Crystal, Symmetry, System, Functional, Remark, Result
pseudomorphic Al₀.₂₅Ga₀.₇₅N layer on a GaN(0001) substrate, -, Ga atom (bonded to 1 H at 1.84 Å and 4 N at 1.98 to 2.04 Å; bonded to the added H; 4.2 Å into the Al0.25Ga0.75N from the interface at the Ga face (0001) of GaN) (the lower in binding energy of 2 such) at interstitial H (charge -1; 4.8 Å into the Al0.25Ga0.75N from the interface at the Ga face (0001) of GaN) in a stack, HSE06 ΔSCF, atoms' shifts narrowly missed their lab check; one small model of the interface; the alloy is an ordered stand-in, change in the same atom's Ga 2p binding energy on introducing the defect -0.70 eV
"a-InGaZnO₄ (low density, 5.53 g/cc)", -, "Ga atom (neighbours O at 1.86, 1.91, 2.02 and 2.05 Å; H at 1.72 Å; nearest metal Zn at 2.63 Å; 1.72 Å from the defect) at an O vacancy holding one H (charge +1; as H on metal; the missing O was bonded to 1 Ga and 3 Zn; nearest metals Ga at 1.9 Å, Zn at 2.1 Å, Zn at 2.7 Å, Zn at 3.3 Å and Zn at 3.4 Å)", r2SCAN ΔSCF, "not checked against measurements; a learned potential made the glass; without the cell's charged background, about 0.2 eV higher per unit of positive charge", "Ga 2p chemical shift in binding energy, referenced to the average of all Ga sites in the defect-free film 0.28 eV"
"amorphous multicomponent oxide with In, Ga and Zn cations in a mole ratio of 1:3:2", -, "Ga atom (neighbours O at 1.84, 1.85 and 1.88 Å; H at 1.54 Å; nearest metal Ga at 3.02 Å; 1.54 Å from the defect) at interstitial H (charge -1; as H on metal; nearest metals Ga at 1.5 Å, Zn at 2.5 Å, In at 2.5 Å, Ga at 3.0 Å and Zn at 3.4 Å)", r2SCAN ΔSCF, "not checked against measurements; a learned potential made the glass; usually not the lowest form at this charge; without the cell's charged background, about 0.2 eV higher per unit of positive charge", "Ga 2p chemical shift in binding energy, referenced to the average of all Ga sites in the defect-free film -0.72 eV"
"amorphous multicomponent oxide with In, Ga and Zn cations in a mole ratio of 2:1:1", -, "Ga atom (neighbours O at 1.87, 1.87 and 1.89 Å; H at 1.54 Å; nearest metal In at 3.00 Å; 1.54 Å from the defect) at interstitial H (charge -1; as H on metal; nearest metals Ga at 1.5 Å, In at 2.3 Å, In at 2.9 Å, In at 3.1 Å and In at 3.3 Å)", HSE06 ΔSCF on r2SCAN geometries, "not checked against measurements; a learned potential made the glass; usually not the lowest form at this charge; includes a lasting rearrangement of the glass; without the cell's charged background, about 0.2 eV higher per unit of positive charge", "Ga 2p chemical shift in binding energy, referenced to the average of all Ga sites in the defect-free film 0.26 eV"
all-amorphous Al₂O₃-on-In₃GaZn₂O₈ stack, -, Ga atom (bonded to 3 O at 1.83 to 1.86 Å and 1 In at 2.71 Å; 1.8 Å from the defect's centre; 1.1 Å into the amorphous In3GaZn2O8 from the interface) at an O vacancy (charge 0; 0.1 Å into the amorphous In3GaZn2O8 from the interface) in a stack, HSE06 ΔSCF, atoms' shifts narrowly missed their lab check; one small model of the interface; not converged with the cell's size, E_B − ⟨E_B⟩ for Ga 2p (average taken inside the amorphous In₃GaZn₂O₈ without the defect) -0.67 eV
glassy Ga₂O₃, -, "Ga atom (neighbours O at 1.76, 1.85 and 1.90 Å; H at 1.56 Å; nearest metal Ga at 3.09 Å; 1.56 Å from the defect) at an O vacancy holding one H (charge +1; as H on metal; the missing O was bonded to 4 Ga; nearest metals Ga at 1.8 Å, Ga at 2.1 Å, Ga at 2.2 Å, Ga at 2.3 Å and Ga at 3.4 Å)", r2SCAN ΔSCF, "not checked against measurements; a learned potential made the glass; without the cell's charged background, about 0.2 eV higher per unit of positive charge", "Ga 2p chemical shift in binding energy, referenced to the average of all Ga sites in the defect-free film 0.02 eV"
amorphous In-Ga oxide (In:Ga = 1:5), -, "Ga atom (with a share of the trapped electrons; neighbours O at 1.85, 1.90, 2.04 and 2.31 Å; nearest metal Ga at 2.46 Å; 1.59 Å from the defect) at an O vacancy (charge 0; the missing O was bonded to 3 Ga; nearest metals Ga at 1.5 Å, Ga at 1.6 Å, Ga at 2.2 Å, Ga at 3.5 Å and Ga at 3.9 Å)", r2SCAN ΔSCF, not checked against measurements; a learned potential made the glass, "Ga 2p chemical shift in binding energy, referenced to the average of all Ga sites in the defect-free film -0.59 eV"
wurtzite gallium nitride, "P6₃mc, no. 186", "O_N–P_N pair, charge +1, atom: Ga with 2 N at 1.91 Å, 1 O at 2.02 Å and 1 P at 2.20 Å, 2.0 Å from the defect", r2SCAN ΔSCF, "such values missed their lab check, which had only other elements", "E_B(Ga 2p) − E_B(Ga 2p, perfect crystal) 0.77 eV; initial-state component of the gallium 2p XPS chemical shift, referenced to the defect-free host 0.92 eV; ΔE_B(Ga 2p) due to final-state effects (vs. the pristine host) -0.15 eV"
SiO₂ on polar Al₀.₂₅Ga₀.₇₅N surfaces, -, Ga atom (bonded to 1 O at 1.83 Å and 3 N at 1.99 to 2.01 Å; 0.5 Å into the Al0.25Ga0.75N from the interface at the metal face (0001) of Al0.25Ga0.75N) in a stack, HSE06 ΔSCF, atoms' shifts narrowly missed their lab check; one small model of the interface, E_B − ⟨E_B⟩ for Ga 2p (average taken inside the Al₀.₂₅Ga₀.₇₅N) 0.26 eV
amorphous oxide of In and Ga in the atomic ratio 1:2, -, "Ga atom (neighbours O at 1.86, 1.86, 1.87 and 1.98 Å; H at 1.81 Å; nearest metal In at 2.97 Å; 1.81 Å from the defect) at interstitial H (charge -1; as H on metal; nearest metals Ga at 1.8 Å, In at 1.9 Å, In at 2.7 Å, Ga at 2.9 Å and Ga at 3.4 Å)", r2SCAN ΔSCF, "not checked against measurements; a learned potential made the glass; usually not the lowest form at this charge; without the cell's charged background, about 0.2 eV higher per unit of positive charge", "Ga 2p chemical shift in binding energy, referenced to the average of all Ga sites in the defect-free film -0.59 eV"
amorphous In-Ga oxide (In:Ga = 2:1), -, "Ga atom (neighbours O at 1.95, 1.96, 1.97, 2.01 and 2.05 Å; H at 1.81 Å; nearest metal In at 3.12 Å; 1.81 Å from the defect) at interstitial H (charge -1; as H on metal; nearest metals Ga at 1.8 Å, In at 1.8 Å, In at 2.9 Å, Ga at 3.0 Å and Ga at 3.3 Å)", LAK ΔSCF on r2SCAN geometries, "not checked against measurements; a learned potential made the glass; usually not the lowest form at this charge; without the cell's charged background, about 0.2 eV higher per unit of positive charge", "Ga 2p chemical shift in binding energy, referenced to the average of all Ga sites in the defect-free film -0.57 eV"
diamond cubic silicon, -, "Ga_Si–N_Si pair, charge 0, atom: Ga with 3 Si at 2.37 to 2.38 Å and 1 N at 2.93 Å, part of the defect", HSE06 ΔSCF on r2SCAN geometries, "such values missed their lab check, which had only other elements; one k-point can split like atoms by about 0.3 eV", ΔE_B(Ga 2p) relative to Ga_Si (q = -1) 1.32 eV
Al₂O₃/GaN(0001) interface, -, Ga atom (bonded to 1 H at 1.76 Å and 4 N at 1.99 to 2.03 Å; bonded to the added H; 1.6 Å into the GaN from the interface at the N face (000-1) of GaN) at interstitial H (charge -1; 2.2 Å into the GaN from the interface at the N face (000-1) of GaN) in a stack, HSE06 ΔSCF, atoms' shifts narrowly missed their lab check; one small model of the interface; the glass has partly ordered, Ga 2p binding energy shift referenced to the average in the interior of defect-free GaN -0.47 eV
amorphous oxide of Ga and Zn in the atomic ratio 5:1, -, "Ga atom (with a share of the trapped electrons; neighbours O at 1.87, 1.91 and 1.97 Å; nearest metal Ga at 2.43 Å; 1.85 Å from the defect) at an O vacancy holding one H (charge -1; as H on metal; the missing O was bonded to 3 Ga; nearest metals Ga at 1.6 Å, Ga at 1.8 Å, Ga at 2.1 Å, Ga at 3.4 Å and Ga at 3.4 Å)", HSE06 ΔSCF on r2SCAN geometries, "not checked against measurements; a learned potential made the glass; metals trap two of the electrons, and in HSE06 such forms are almost never as stable as charge +1; without the cell's charged background, about 0.2 eV higher per unit of positive charge", "Ga 2p chemical shift in binding energy, referenced to the average of all Ga sites in the defect-free film -0.62 eV"
amorphous In-Ga oxide (In:Ga = 3:1), -, "Ga atom (neighbours O at 1.82, 1.87, 2.06 and 2.34 Å; H at 1.55 Å; nearest metal Ga at 2.87 Å; 1.55 Å from the defect) at an O vacancy holding two H (charge 0; as two H on metals; the missing O was bonded to 1 In and 2 Ga; nearest metals Ga at 1.9 Å, Ga at 2.0 Å, In at 2.3 Å, In at 3.2 Å and Ga at 3.2 Å)", HSE06 ΔSCF on r2SCAN geometries, not checked against measurements; a learned potential made the glass, "Ga 2p chemical shift in binding energy, referenced to the average of all Ga sites in the defect-free film -0.02 eV"
w-aluminum nitride, -, "Ga_Al–O_N pair, charge +1, atom: Ga with 3 N at 1.90 to 1.91 Å and 1 O at 2.09 Å, part of the defect", r2SCAN ΔSCF, "such values missed their lab check, which had only other elements", "ΔE_B(Ga 2p) relative to Ga_Al (q = 0) 1.18 eV; initial-state component of the Ga 2p XPS chemical shift, referenced to gallium substituting for aluminum in the 0 charge state 1.11 eV; final-state contribution to the Ga 2p core-level shift relative to Ga on the Al site in charge state 0 0.07 eV"